Computed values

With r²SCAN, we obtain for SrCu$_{4}$In$_{2}$ intermetallic (I4/mcm) a bare Drude plasma energy of 4.55 eV, a minimum unscreened plasma energy over polarizations of 4.32 eV, a ħω of the lowest plasmon of 10.97 eV, a plasmonic quality factor −ε$_{1}$/ε$_{2}$ at 633 nm of 0.21, a total solar absorptance of an opaque surface of 36 % and a T$_{lum}$ (film thickness 10 nm) of 30 %.

Calculations on K$_{3}$NaAg$_{2}$As$_{2}$ (potassium sodium silver arsenide) (Pm) with r²SCAN+rVV10 yield a K 3p orbital occupancy per atom of 6.0, a centre of gravity of the occupied K 3p states with respect to the top of the valence band of -14.40 eV, an Ag 4d orbital occupancy per atom of 9.8, a centre of gravity of the occupied Ag 4d states with respect to the top of the valence band of -4.08 eV, an As 4s orbital occupancy per atom of 1.8 and a centre of gravity of the occupied As 4s states with respect to the top of the valence band of -9.66 eV.

With r²SCAN+rVV10, we obtain for C$_{4}$H$_{8}$MgN$_{2}$O$_{8}$S (P-1) a volume per atom of 10.1 Å³ per atom.

With r²SCAN, we obtain for Rh$_{3}$Pd$_{2}$ intermetallic (R-3m) a Bader volume averaged over Rh sites of 13.9 Å^3 and a Bader volume averaged over Pd sites of 14.6 Å^3.

Calculations on CaLa$_{2}$ScBi$_{4}$ intermetallic (P2/m) with r²SCAN+rVV10 yield a minimum scandium–bismuth bond distance d$_{min}$ of 3.08 angstrom, a minimum calcium–bismuth bond distance d$_{min}$ of 3.19 angstrom and a minimum lanthanum–bismuth bond distance d$_{min}$ of 3.24 angstrom.

Calculations on YMg$_{3}$Zn$_{4}$ intermetallic (P4/mmm) with r²SCAN yield a minimum magnesium–zinc bond distance d$_{min}$ of 2.83 angstrom and a minimum yttrium–zinc bond distance d$_{min}$ of 2.97 angstrom.

With r²SCAN+rVV10, we obtain for Y$_{6}$SbTe$_{5}$ (C2/m) a Bader partial charge averaged over Y sites of 1.65 e, a Bader partial charge averaged over Sb sites of -1.99 e and a Bader partial charge averaged over Te sites of -1.58 e.

Calculations on Hf$_{3}$P$_{2}$ (hafnium phosphide) (Pnma) with r²SCAN yield an imaginary part of the dielectric constant due to interband transitions at 3 eV of 12 and an imaginary part of the dielectric constant due to interband transitions at 5 eV of 10.

With r²SCAN, we obtain for Y2Pd3Au4 (C2/m) a plasma frequency of 4.35 eV, a root mean square (RMS) electron velocity on the Fermi surface of 5.94 ×10⁵ m/s, a resistivity–mean free path product (ρλ) of 16.2 ×10⁻¹⁶ Ω m², a plasma frequency along the direction where it is lowest of 3.85 eV, a maximum plasma frequency of 4.65 eV and a product of resistivity and electron mean free path along the most favourable axis of 14.3 ×10⁻¹⁶ Ω m².

With r²SCAN+rVV10, we obtain for AuInTe2 (P-4m2) an elastic stiffness C11 of 74.0 GPa, an elastic stiffness C12 of 30.4 GPa, an elastic stiffness C13 of 45.2 GPa, an elastic stiffness C33 of 63.9 GPa, an elastic stiffness C44 of 19.7 GPa and an elastic stiffness C66 of 8.6 GPa.

With r²SCAN, we obtain for FeCo2Ir (P4/mmm) an incompressibility of 228 GPa.

Calculations on BaMg$_{2}$Si (barium magnesium silicide) (P4/nmm) with r²SCAN yield a C$_{abs}$/V of a small sphere in water (400–700 nm) of 13 μm²/μm³ and a C$_{abs}$/V of a small sphere in water (700–1350 nm) of 5.8 μm²/μm³.

Calculations on CsKAu$_{2}$Te$_{2}$ (cesium potassium gold telluride) (P-3m1) with r²SCAN+rVV10 yield a Fermi-level density of states of 0.019 per eV per atom.

With r²SCAN, we obtain for Na$_{5}$Hf$_{2}$F$_{13}$ (sodium hafnium fluoride) (C2/m) a hole mass along the b-axis of 2.2 m₀.

Calculations on RhI$_{3}$ (rhodium triiodide) (R-3) with r²SCAN+rVV10 yield a volume per atom of 32.5 Å³ per atom.

With r²SCAN, we obtain for Sr$_{2}$NiRh$_{3}$As$_{4}$ (strontium nickel rhodium arsenide) (P-4m2) a Bader partial charge averaged over Sr sites of 1.40 e, a Bader partial charge averaged over Ni sites of 0.02 e, a Bader partial charge averaged over Rh sites of -0.47 e and a Bader partial charge averaged over As sites of -0.35 e.

Calculations on URuSb (uranium ruthenium antimonide) (P-62m) with r²SCAN yield a Bader volume averaged over U sites of 20.8 Å^3, a Bader volume averaged over Ru sites of 20.1 Å^3 and a Bader volume averaged over Sb sites of 22.4 Å^3.

Calculations on ScZr$_{6}$In intermetallic (P4/mmm) with r²SCAN yield a V$_{zz}$ at the Sc nucleus of -1.46 ×10²¹ V/m², an EFG asymmetry parameter η at the Sc site of 0.00, a magnitude of the Sc quadrupole coupling constant of 7.75 MHz, a highest nuclear quadrupole resonance frequency of scandium of 1.66 MHz, a V$_{zz}$ at the In nucleus of 3.68 ×10²¹ V/m² and an EFG asymmetry parameter η at the In site of 0.00.

Calculations on Rb$_{2}$KMg$_{2}$Cl$_{7}$ (rubidium potassium magnesium chloride) (I4/mmm) with r²SCAN+rVV10 yield a Rb 4p orbital occupancy per atom of 6.0, a centre of gravity of the occupied Rb 4p states with respect to the top of the valence band of -8.58 eV, a K 3p orbital occupancy per atom of 6.0, a centre of gravity of the occupied K 3p states with respect to the top of the valence band of -11.48 eV, a Cl 3p orbital occupancy per atom of 5.8 and a centre of gravity of the occupied Cl 3p states with respect to the top of the valence band of -1.30 eV.

With r²SCAN, we obtain for Hf$_{6}$Fe$_{5}$Zn intermetallic (Immm) a Hf 5d orbital occupancy per atom of 3.2, an occupied Hf 5d band center relative to the Fermi level of -2.27 eV, a Fe 3d orbital occupancy per atom of 6.9, an occupied Fe 3d band center relative to the Fermi level of -1.63 eV, a Zn 3d orbital occupancy per atom of 9.9 and an occupied Zn 3d band center relative to the Fermi level of -7.59 eV.

With r²SCAN, we obtain for KSr$_{4}$(BO$_{3}$)$_{3}$ (Ama2) a V$_{zz}$ at the K nucleus of -1.65 ×10²¹ V/m², an EFG asymmetry parameter η at the K site of 0.37, a magnitude of the K quadrupole coupling constant of 2.40 MHz and a highest nuclear quadrupole resonance frequency of potassium of 1.23 MHz.

With r²SCAN, we obtain for Pb$_{4}$RhSb$_{3}$O$_{13}$ (R3m) an energy offset between the first and second valence bands of 0.00 eV.

With r²SCAN, we obtain for Li$_{4}$ZnCl$_{6}$ (lithium zinc chloride) (Cc) an E$_{hull}$ of 41 meV atom⁻¹, an energy of cohesion of 3.26 eV atom⁻¹ and a mass per unit volume of 2.11 g/cm3.

With r²SCAN, we obtain for Sc$_{4}$FeZn intermetallic (C2/c) (remark: elastically unstable) an elastic stiffness C11 of 104 GPa, an elastic stiffness C12 of 32.6 GPa, an elastic stiffness C13 of 51.8 GPa, an elastic stiffness C22 of 98.7 GPa, an elastic stiffness C23 of 52.4 GPa and an elastic stiffness C33 of 85.6 GPa.

Calculations on Ag$_{2}$CdSBr$_{2}$ (Cmc2$_{1}$) with r²SCAN + SOC yield an E$_{g}$ (r2SCAN+SOC) of 1.46 eV.

Calculations on YMgAu2Al2 (P-3m1) with r²SCAN yield an elastic stiffness C11 of 192 GPa, an elastic stiffness C12 of 89.8 GPa, an elastic stiffness C13 of 57.9 GPa, an elastic stiffness C33 of 105 GPa, an elastic stiffness C44 of 38.4 GPa and an elastic stiffness C14 of -4.6 GPa.

With r²SCAN shifted to the HSE06 gap, we obtain for NdGdS$_{3}$ (neodymium gadolinium sulfide) (Cmcm) a refractive index n (λ → ∞) of 2.55, a clamped-ion dielectric permittivity ε(∞) of 6.52, a refractive index n (λ = 589 nm) of 2.77, a birefringence Δn at long wavelengths of 0.097, a 589 nm birefringence of 0.129 and a direct absorption onset at α = 1 μm⁻¹ of 2.46 eV.

Calculations on Ba$_{2}$MnPuS$_{5}$ (barium manganese plutonium sulfide) (Cmc2$_{1}$) with r²SCAN+rVV10 yield an E$_{hull}$ of 12 meV atom⁻¹, an energy of cohesion of 4.98 eV atom⁻¹, a mass per unit volume of 5.20 g/cm3 and a formation energy with SOC of -1.992 eV atom⁻¹.

Calculations on Sc6Ir5 (Immm) with r²SCAN yield a D(E$_{F}$) with spin-orbit interaction of 0.41 per eV per atom and a cohesive energy with SOC of 6.12 eV atom⁻¹.

Calculations on Rb3TlPu2Te6 (C2/m) with r²SCAN+rVV10 yield a Rb 4p orbital occupancy per atom of 6.0, a centre of gravity of the occupied Rb 4p states with respect to the top of the valence band of -11.22 eV, a Tl 6s orbital occupancy per atom of 1.9, a centre of gravity of the occupied Tl 6s states with respect to the top of the valence band of -4.12 eV, a Tl 6p orbital occupancy per atom of 1.2 and a Pu 6d orbital occupancy per atom of 2.3.

Calculations on Ag5F8 (C2/m) with r²SCAN yield a plasma frequency of 1.03 eV, a root mean square (RMS) electron velocity on the Fermi surface of 1.60 ×10⁵ m/s, a resistivity–mean free path product (ρλ) of 83.9 ×10⁻¹⁶ Ω m², a plasma frequency along the direction where it is lowest of 0.37 eV, a maximum plasma frequency of 1.58 eV and a product of resistivity and electron mean free path along the most favourable axis of 40.9 ×10⁻¹⁶ Ω m².

With r²SCAN, we obtain for K$_{3}$HSe$_{2}$O$_{8}$ (tripotassium hydrogen diselenate) (C2/c) a Bader volume averaged over K sites of 19.5 Å^3, a Bader volume averaged over H sites of 1.1 Å^3, a Bader volume averaged over Se sites of 8.4 Å^3 and a Bader volume averaged over O sites of 17.4 Å^3.